Calculated properties

surface-hydroxylated (0001) α-Al$_{2}$O$_{3}$ (areal density of bridging OH = 15.3 nm⁻²), Al atom (bonded to 3 C, and to O of the surface) of intact adsorbed AlEt3, coverage 0.73 per nm² / PBEsol ΔSCF on r²SCAN+rVV10 geometries (remark: its lab check passed, but had no case like this; its calibration, in a metal, may not carry over) / core-level Al 2p3/2 binding energy (from the vacuum level of the adsorbate-free surface, calibrated to one measured line) 76.56 eV
(101) surface of α-cristobalite SiO$_{2}$ with a single-silanol density of 4.9 nm⁻², Al atom (in AlClHO; bonded to O and Cl, and to 2 O of the surface) of the adsorbed product of the step O-AlCl2* + H2O → O-AlCl(OH)* + HCl (earlier: AlCl3 monomer binds at O-H and loses Cl as HCl), coverage 0.61 per nm² / HSE06 ΔSCF on r²SCAN+rVV10 geometries (remark: its lab check passed, but had no case like this; its calibration, in a metal, may not carry over; the product may have lower forms) / core-level Al 2p3/2 binding energy (from the vacuum level of the adsorbate-free surface, calibrated to one measured line) 80.71 eV
pristine NiAl(110), surface Al atom (bonded to 8 Ni and 6 Al; 2.1 Å below the surface's top heavy atom; one of 8 alike) / RPBE ΔSCF on r²SCAN+rVV10 geometries (remark: its lab check passed, but had no case like this; its calibration, in a metal, may not carry over) / core-level Al 2p3/2 binding energy (from the Fermi level, calibrated to one measured line) 72.33 eV
bare RuAl(110), surface Al atom (bonded to 6 Ru and 4 Al, and to B of the adsorbate; level with the adsorbate-free surface's top heavy atom) beside intact adsorbed BH3, coverage 1.00 per nm² / r²SCAN ΔSCF on r²SCAN+rVV10 geometries (remark: its lab check passed, but had no case like this; partly dissociated, with a bond stretched by over 18%; its calibration, in a metal, may not carry over) / core-level Al 2p3/2 binding energy (from the Fermi level, calibrated to one measured line) 71.90 eV
bare Al(111), surface Al atom (bonded to 9 Al, and to C of the adsorbate; 0.1 Å above the adsorbate-free surface's top heavy atom) beside intact adsorbed CO, coverage 0.91 per nm² / RPBE ΔSCF on r²SCAN+rVV10 geometries (remark: its lab check passed, but had no case like this) / core-level Al 2p3/2 binding energy (from the Fermi level, calibrated to one measured line) 72.90 eV / core-level Al 2p3/2 binding-energy shift (relative to the substrate's own line) 0.26 eV
AlN (10$\bar{1}$0) face with all top aluminum sites singly occupied by OH and all top nitrogen sites singly occupied by hydrogen, surface Al atom (bonded to O and 3 N; 1.6 Å below the surface's top heavy atom; one of 6 alike) / PBEsol ΔSCF on r²SCAN+rVV10 geometries (remark: its lab check passed, but had no case like this; the surface is metastable, as it has a lower form; its calibration, in a metal, may not carry over) / core-level Al 2p3/2 binding energy (from the vacuum level, calibrated to one measured line) 78.29 eV
clean a-InGaZnO$_{4}$ slab, Al atom (bonded to 3 C, and to O of the surface) of intact adsorbed AlMe3, coverage 0.86 per nm² / HSE06 ΔSCF on r²SCAN+rVV10 geometries (remark: its lab check passed, but had no case like this; one small patch, and a learned potential made the glass; its calibration, in a metal, may not carry over; at best metastable, as a reacted form is lower) / core-level Al 2p3/2 binding energy (from the vacuum level of the adsorbate-free surface, calibrated to one measured line) 78.75 eV
H-terminated Si(100)-(2×1) (one H per dimer atom), Al atom (in C2H6Al; bonded to 2 C, and to Si of the surface) of the adsorbed product of the step Si-H* + AlMe3 → Si-AlMe2* + CH4, coverage 0.85 per nm² / PBEsol ΔSCF on r²SCAN+rVV10 geometries (remark: its lab check passed, but had no case like this; its calibration, in a metal, may not carry over; the product may have lower forms) / core-level Al 2p3/2 binding energy (from the vacuum level of the adsorbate-free surface, calibrated to one measured line) 78.00 eV